Computed values

Compound & Symmetry & System & Method & Remark & Result \\
\hline
Mo$_4$Nb & #69 & (010) face, 6.7 Å slab & N12 & - & density of states within about 0.2 eV of the Fermi energy 1.009 states/eV per atom \\
AlInZr$_2$ & #139 & - & r2SCAN meta-GGA & - & density of states within about 0.2 eV of the Fermi energy 0.615 states/eV per atom; Fermi-surface average of v$_F$ 4.816 10⁵ m/s \\
Rh$_2$UGe$_2$ & #129 & (100) face, 4.1 Å slab & HSE06 hybrid DFT & not the ground state & density of states within about 0.2 eV of the Fermi energy 0.250 states/eV per atom; spin polarisation near the Fermi level 4.05 %; highest spin magnetic moment among all atomic sites 1.940 μ_B \\
In$_6$NiRh$_5$ & #10 & (001) face, 13.7 Å slab & vdW-DF3-opt1 & - & density of states within about 0.2 eV of the Fermi energy 0.439 states/eV per atom \\
Nb$_3$TiC$_2$P$_2$ & #156 & (11-20) face, 4.9 Å slab & r2SCAN+SOC & - & density of states within about 0.2 eV of the Fermi energy 0.456 states/eV per atom \\
MoRuAl4 & Cmmm & (010) surface, 12.7 Å film & vdW-DF-cx & - & density of states within about 0.2 eV of the Fermi energy 0.614 states/eV per atom \\
AlNi$_4$Hf$_2$Mg & #164 & (10-10) face, 10.7 Å slab & r2SCAN meta-GGA & - & density of states within about 0.2 eV of the Fermi energy 0.550 states/eV per atom \\
ZrAg2In & P4mm & - & r2SCAN+D3(BJ)-ATM & - & density of states within about 0.2 eV of the Fermi energy 0.549 states/eV per atom; Fermi-surface average of v$_F$ 5.199 10⁵ m/s \\